## the reaction RuO(OH)* → RuO2* + H* on Ru(10-11)
optB88-vdW//rev-vdW-DF2 results
remark: the same calculation in rev-vdW-DF2 missed its lab check
activation barrier from the adsorbed reactant: 1.00 eV

## monoclinic HfO2 (P21/c), interstitial Co, net spin 1 μB at charge +2 and 2 μB at charge +1
HSE06 results
remark: a lower electronic state was found; such values missed their lab check
emission width at 0 K (electron capture at charge +2): 0.62 eV

## amorphous WO3 with 4.1 OH per nm² (a model of tungsten's native oxide), tricarbonyl(trimethylenemethane)ruthenium adsorbed on a full inhibitor layer of (dimethylamino)trimethylsilane (bound by SiMe3(NMe2) + H* → SiC3H9* + C2H7N; 2.7 per nm²), less one molecule per cell,, 1.46 nm² cell
transition-state theory on optB88-vdW//r2SCAN+rVV10 results
remark: not checked against measurements; one patch of a glass that a learned potential made; with estimated vibrations
Arrhenius activation energy of molecular desorption (250 °C): 0.82 eV
log10 of the rate constant of molecular desorption in s⁻¹ (150 °C): 7.7
log10 of the rate constant of molecular desorption in s⁻¹ (250 °C): 9.6
log10 of the rate constant of molecular desorption in s⁻¹ (350 °C): 10.9

## bare a-Al2O3, reaction Hf(NEtMe)4 → Hf(NEtMe)3* + NEtMe* (Hf(NEtMe)4 = tetrakis(ethylmethylamido)hafnium), slab cell with a surface area of 1.11 nm²
r2SCAN+rVV10 results
remark: not checked against measurements; one patch of a glass that a learned potential made
reaction energy (from the separated reactants to the adsorbed products): -3.34 eV

## fluorite AuAl2(110) roughened by 0.5 monolayer of its own atoms on random lattice sites, mean of 2 samples, 153 Å² surface cell
r²SCAN results
remark: not checked against measurements; the bare face reconstructs in this cell
fraction of reflected electrons that keep their in-plane wavevector: 0.31
fraction of electrons reflected into another band: 0.46

## V_O+2H complex in a-InGaZnO (In:Ga:Zn = 2:3:1), per-site values, averaged
HSE06 (relaxed in HSE06) results
remark: a learned potential made the glass; not checked against measurements; in r2SCAN it would probably ionise first at some sites
lowest single-hop barrier (charge 0, H moves among the metals): 1.03 eV

## alpha-GeTe (R3m), Re on Ge's site
r2SCAN+rVV10 with HSE06 band edges results
remark: a charge may not be stable; such peaks were too low in GaN; this method missed its lab check on levels
emission peak if radiative (electron capture at charge +1): 0.33 eV

## the gas-phase dissociative electron attachment e⁻ + MoO(OMe)2 → Mo(OMe)2 + O⁻
ωB97M-V//ωB97X-D3(BJ) results
remark: not checked against measurements; unsure, as CCSD(T) disagrees; a ground state's spin is unsure
thermochemical threshold energy at 0 K: 5.19 eV